Calculated properties

As4Te3 (R-3m) was studied in r²SCAN+rVV10, where its E_f equals 0.05 eV per atom.
Th3P4-type Ce3S4 was studied in GGA-PBE, where its total magnetic moment per atom equals 0.56 μ_B/atom.
K2NaLaAs2 (Ibam, #72) was studied in r²SCAN, where its volume equals 34.7 Å^3/atom.
Within HSE, PtAc6I10 (P-1, #2) is found to have a calculated smallest direct gap of 0.70 eV.